compound & symmetry & theory & average volume per atom [Å³ per atom] \\
\hline
RbTl2NbSe4 & I-42m & vdW-DF-cx & 31.8 \\